Simulation summary

Formula & Space group & Functional & Result \\
\hline
LuNiPb & No. 189 & r2SCAN & unscreened plasma energy of free electrons 3.25 eV; least unscreened plasma energy over polarisations 1.70 eV; lowest plasmon 13.99 eV; sunlight absorbed by an opaque piece 43 %; daylight through a 10 nm film 25 %; width of hyperbolic range 0.09 eV \\
CaCo₂SiP & No. 107 & r2SCAN & formation energy -0.72 eV/atom \\
Cs₃SrCa₂F₉ & No. 164 & r2SCAN & hole mass (in the ab plane) 9.2 m_e; hole mass (along c) 10 m_e \\
Ca₂NiRhN₂ & No. 47 & r2SCAN & elastic constant (C11) 290 GPa; elastic constant (C12) 66.7 GPa; elastic constant (C13) 54.9 GPa; elastic constant (C22) 387 GPa; elastic constant (C23) 52.8 GPa; elastic constant (C33) 133 GPa \\
Ni2IrGa & P4/mmm & r2SCAN + SOC & magnetic anisotropy constant 2.41 MJ/m³; magnetic anisotropy energy 0.37 meV per magnetic atom; magnetic anisotropy field 24 T; magnetic hardness parameter 7.01; bound on the energy product 12 kJ/m³; spin magnetisation 0.25 T \\
NaCuIn₂Te₄ & No. 82 & r2SCAN+rVV10 & electrons per atom (filled shells, Cu 3d) 9.8; band centre from the valence band top (filled shells, Cu 3d) -1.74 eV; electrons per atom (filled shells, In 5s) 1.1; band centre from the valence band top (filled shells, In 5s) -6.06 eV; electrons per atom (filled shells, In 5p) 1.7; electrons per atom (filled shells, Te 5s) 1.7 \\
In₆SnBi & No. 123 & r2SCAN & interband ε2 (3 eV) 7.7; interband ε2 (5 eV) 1.5 \\
LiTaSiO5 & P21/c & HSE06 & calculated least direct gap 5.53 eV; calculated band gap with spin-orbit coupling 5.50 eV; calculated least direct gap with spin-orbit coupling 5.50 eV \\
Ba₂Pd₃PtIn₄ & No. 115 & r2SCAN & states at the Fermi level 0.53 per eV per atom \\
AgZnAl₂ & No. 99 & r2SCAN & mean Bader basin volume (Ag) 18.6 Å³; mean Bader basin volume (Zn) 15.6 Å³; mean Bader basin volume (Al) 14.7 Å³ \\
Y₅GaSi₂ & No. 140 & r2SCAN & mean Bader basin volume (Y) 19.2 Å³; mean Bader basin volume (Ga) 40.6 Å³; mean Bader basin volume (Si) 30.9 Å³ \\
Y₂ScSb₂ & No. 127 & r2SCAN+rVV10 & formation energy -1.10 eV/atom \\
Ca₂LaMg₅ & No. 139 & r2SCAN & field gradient Vzz (Ca) -0.35 ×10²¹ V/m²; field gradient's asymmetry (Ca) 0.00; quadrupole coupling size (Ca) 0.346 MHz; highest NQR line (Ca) 0.074 MHz; field gradient Vzz (La) -0.91 ×10²¹ V/m²; field gradient's asymmetry (La) 0.00 \\
wurtzite MnO & - & r2SCAN+U & quadrupole coupling size (O) 0.166 MHz; highest NQR line (O) 0.050 MHz \\
Co₃Ge & No. 225 & r2SCAN & elastic constant (C11) 260 GPa; elastic constant (C12) 168 GPa; elastic constant (C44) 120 GPa \\
Cs₂SrU₃S₈ & No. 160 & r2SCAN+rVV10 shifted to the HSE06 gap & refractive index at long wavelengths 2.14; electronic permittivity 4.58; refractive index at 589 nm 2.40; birefringence at long wavelengths 0.405; birefringence at 589 nm 0.706; onset of direct absorption at 1 per μm 2.69 eV \\
YCu₄In & No. 216 & r2SCAN & states at the Fermi level per eV per atom of its element (Y 4d) 0.059; states at the Fermi level per eV per atom of its element (Cu 3d) 0.010; states at the Fermi level per eV per atom of its element (In 5s) 0.00; states at the Fermi level per eV per atom of its element (In 5p) 0.080 \\
LaScCu₂Ga₂ & No. 164 & r2SCAN & absorption of a small sphere in water (400 to 700 nm) 18 μm²/μm³; absorption of a small sphere in water (700 to 1350 nm) 7.3 μm²/μm³ \\
LaPt₃P & No. 99 & r2SCAN & resistivity times mean free path along worst axis 16.3 ×10⁻¹⁶ Ω m² \\
La6Bi3TeSe2 & C2/m & r2SCAN+rVV10 & band centre from the Fermi level (filled shells, Se 4p) -4.32 eV \\
Sr₂CuF₈ & No. 12 & r2SCAN & magnetisation 0.083 T; spin polarisation at Fermi level -100 % \\
Sc₂AuSi₂ & No. 127 & r2SCAN & shear modulus 70.7 GPa; Young's modulus 177 GPa; Poisson ratio 0.25; density 6.54 g/cm³; hydrostatic bulk modulus 118 GPa; universal anisotropy index 0.27 \\
K₂Ag₂PaSe₄ & No. 12 & r2SCAN+rVV10 & nearest neighbours (Ag–Se) 2.64 Å; nearest neighbours (Pa–Se) 2.88 Å; nearest neighbours (K–Se) 3.32 Å \\
Sc₂ZrCo₉ & No. 166 & r2SCAN & plasma frequency 3.19 eV; rms Fermi velocity 2.22 ×10⁵ m/s; resistivity times mean free path 13.8 ×10⁻¹⁶ Ω m²; lowest plasma frequency 2.95 eV; highest plasma frequency 3.64 eV; resistivity times mean free path along best axis 11.9 ×10⁻¹⁶ Ω m² \\